Computed values

formula & space group & system & theory & remark & result \\
\hline
HfTiCr4 & Pmma & - & r2SCAN+rVV10 & - & average volume per atom 13.8 Å³/atom \\
TlSbF6 & R-3 & - & HSEsol & - & conduction-band effective mass 0.96 m_0 \\
VNiF6 & R-3, No. 148 & - & DFT-PBEsol & not the ground state & average volume per atom 11.9 Å³/atom \\
PtSn2WTe8 & P3m1, No. 156 & - & vdW-DF-cx & - & density of electronic states g(E) within roughly 0.4 eV on either side of the Fermi level 0.636 states/eV per atom \\
Hg2C & Fm-3m, No. 225 & - & hybrid DFT (HSE06) & - & enthalpy of formation 1.66 eV per atom \\
Rh3TiCa2 & R-3m, No. 166 & +1.2% biaxial strain in the (11-20) plane & PET-MAD-S 1.6 (machine-learned potential) & - & elastic strain energy 3.281 meV atom⁻¹; mean in-plane stress (negative in compression) 2.393 GPa \\
ZrHfPb2O6 & Fm-3m, No. 225 & on the lattice of Pb2HfTiO6 & MS1 & - & calculated smallest valence-to-conduction band gap at the same k-point 2.643 eV \\
Mn2Al3Ga3 & C222 & - & PBEsol+DMFT & - & max. long-lived d moment (PM state) 1.796 μ_B; maximum instantaneous local moment of a d shell 2.481 μ_B \\